{"formula": "amorphous InGaZnO4 of low density (4.75 g/cm³)", "case": "In atom (bonded to 5 O; 3.90 Å from the defect) at an O vacancy (charge +2; the missing O was bonded to 2 In and 1 Zn; nearest metals In at 2.5 Å, Zn at 2.6 Å, In at 2.7 Å, Ga at 3.3 Å and Ga at 3.6 Å)", "xc": "LAK on r²SCAN geometries", "remark": "such values missed their lab check, which had only other elements; a learned potential made the glass; the structure isn't a minimum in HSE06; includes a lasting rearrangement of the glass; the sign means little, as η is near 1", "quadrupole coupling C_Q of ¹¹⁵In [MHz]": -121}
{"formula": "amorphous mixed oxide of indium, gallium and zinc in the atomic proportions 3:1:2", "case": "In atom (bonded to 5 O and 1 H; to 6 O without the defect; 2.15 Å from the defect) at an O vacancy holding two H (charge 0; as two H on metals; the missing O was bonded to 4 In; nearest metals In at 1.9 Å, In at 2.2 Å, In at 2.4 Å, In at 2.4 Å and Ga at 3.4 Å)", "xc": "LAK on r²SCAN geometries", "remark": "such values missed their lab check, which had only other elements; a learned potential made the glass", "quadrupole coupling C_Q of ¹¹⁵In [MHz]": 215}
{"formula": "amorphous In-Ga-Zn oxide (In:Ga:Zn = 5:1:3)", "case": "In atom (bonded to 5 O; 3.89 Å from the defect) at an O vacancy holding two H (charge +2; as one H on metal and a hydroxyl; the missing O was bonded to 2 In and 1 Zn; nearest metals In at 2.0 Å, In at 2.1 Å, Zn at 2.3 Å, In at 3.2 Å and Zn at 3.3 Å)", "xc": "HSE06 on r²SCAN geometries", "remark": "such values missed their lab check, which had only other elements; a learned potential made the glass", "quadrupole coupling C_Q of ¹¹⁵In [MHz]": 160}
{"formula": "amorphous In-Zn oxide (In:Zn = 1:1)", "case": "In atom (bonded to 5 O and 1 H; to 5 O without the defect; 2.08 Å from the defect) at an O vacancy holding one H (charge +1; as H on metal; the missing O was bonded to 4 In; nearest metals In at 2.1 Å, In at 2.2 Å, In at 2.2 Å, In at 2.4 Å and Zn at 3.5 Å)", "xc": "LAK on r²SCAN geometries", "remark": "such values missed their lab check, which had only other elements; a learned potential made the glass", "quadrupole coupling C_Q of ¹¹⁵In [MHz]": -272}
{"formula": "In-Ga-O in the amorphous phase (In:Ga at. ratio 3:1)", "case": "In atom (bonded to 6 O at 2.06 to 2.30 Å), defect-free quenched configuration #2", "xc": "HSE06 on r²SCAN geometries", "remark": "such values missed their lab check, which had only other elements; a learned potential made the glass", "quadrupole coupling C_Q of ¹¹⁵In [MHz]": 213}
{"formula": "amorphous In-Zn oxide (In:Zn = 2:1)", "case": "In atom (bonded to 4 O; 2.19 Å from the defect) at an O vacancy (charge +2; the missing O was bonded to 3 In; nearest metals In at 2.2 Å, In at 2.2 Å, In at 2.8 Å, In at 3.3 Å and In at 3.6 Å)", "xc": "LAK on r²SCAN geometries", "remark": "such values missed their lab check, which had only other elements; a learned potential made the glass; includes a lasting rearrangement of the glass", "quadrupole coupling C_Q of ¹¹⁵In [MHz]": 356}
{"formula": "amorphous In2O3", "case": "In atom (bonded to 6 O; 3.96 Å from the defect) at an O vacancy (charge +2; the missing O was bonded to 4 In; nearest metals In at 2.2 Å, In at 2.5 Å, In at 2.9 Å, In at 3.0 Å and In at 3.6 Å)", "xc": "DFT (r2SCAN)", "remark": "such values missed their lab check, which had only other elements; a learned potential made the glass", "quadrupole coupling C_Q of ¹¹⁵In [MHz]": -186, "field-gradient asymmetry η": 0.30}
{"formula": "amorphous mixed oxide of indium, gallium and zinc in the atomic proportions 2:1:1", "case": "In atom (neighbours O at 2.17, 2.20, 2.21, 2.28 and 2.32 Å; H at 1.79 Å; nearest metal Zn at 2.93 Å; 1.79 Å from the defect) at interstitial H (charge -1; as H on metal; nearest metals In at 1.8 Å, Zn at 2.0 Å, In at 2.8 Å, In at 2.9 Å and Ga at 2.9 Å)", "xc": "HSE06 on r²SCAN geometries", "remark": "such values missed their lab check, which had only other elements; a learned potential made the glass; usually not the lowest form at this charge", "quadrupole coupling C_Q of ¹¹⁵In [MHz]": -257, "field-gradient asymmetry η": 0.61}
{"formula": "amorphous mixed oxide of indium, gallium and zinc in the atomic proportions 4:2:3", "case": "In atom (bonded to 5 O; 3.20 Å from the defect) at an O vacancy holding one H (charge -1; as H on metal; the missing O was bonded to 1 In, 1 Ga and 2 Zn; nearest metals Zn at 1.6 Å, In at 2.0 Å, In at 2.2 Å, Zn at 2.3 Å and Ga at 3.0 Å)", "xc": "HSE06 on r²SCAN geometries", "remark": "such values missed their lab check, which had only other elements; a learned potential made the glass; it may ionize in a larger cell; metals trap two of the electrons, and in HSE06 such forms are almost never as stable as charge +1", "quadrupole coupling C_Q of ¹¹⁵In [MHz]": 163}
{"formula": "amorphous mixed oxide of indium, gallium and zinc in the atomic proportions 10:1:1", "case": "In atom (bonded to 4 O at 2.03 to 2.10 Å), defect-free quenched configuration #3", "xc": "LAK on r²SCAN geometries", "remark": "such values missed their lab check, which had only other elements; a learned potential made the glass", "quadrupole coupling C_Q of ¹¹⁵In [MHz]": -110}
{"formula": "amorphous mixed oxide of indium, gallium and zinc in the atomic proportions 1:2:1", "case": "In atom (bonded to 6 O; 2.99 Å from the defect) at interstitial H (charge +1; as a hydroxyl; nearest metals Ga at 2.4 Å, Zn at 2.7 Å, In at 2.7 Å, Ga at 2.8 Å and In at 3.0 Å)", "xc": "HSE06 on r²SCAN geometries", "remark": "such values missed their lab check, which had only other elements; a learned potential made the glass", "quadrupole coupling C_Q of ¹¹⁵In [MHz]": 142}